Q: What does rev-vdW-DF2 give for CH₂C(O)CHC(C)O/Co(0001) (remark: this method missed its lab check)?
A: The energy of formation from CH₄(g), H₂O(g) and H₂(g) is 6.25 eV.

Task: estimate the transition-state theory with Eckart tunneling on ωB97M-V//ωB97X-D3(BJ) result for the gas-phase reaction SiHCl₃ + (CH₃)₂NNH₂ → SiCl₃NHN(CH₃)₂ + H₂ (remark: this method missed its lab check on rates).
Answer: log10 of the fraction of collisions leading to reaction at 100 °C (high-pressure limit) -25.9, log10 of the fraction of collisions leading to reaction at 200 °C (high-pressure limit) -22.0, log10 of the fraction of collisions leading to reaction at 300 °C (high-pressure limit) -19.3 and log10 of the fraction of collisions leading to reaction at 400 °C (high-pressure limit) -17.3